Calculated properties

monoclinic hafnia, pair made of a S substitutional on O and a Ta substitutional on Hf, charge 0, spin 1/2, on the O site with 3 Hf at a mean 2.08 Å, about C1 symmetry, nucleus: S with 1 Ta at 2.32 Å, 2 Hf at 2.38 to 2.53 Å and 1 O at 2.66 Å, part of the defect, 2.32 Å from the atom with the most spin
functional: HSE06 hybrid DFT
remark: the sign means little, as η is near 1
C_Q(³³S): -6.68 MHz
EFG asymmetry parameter η: 0.99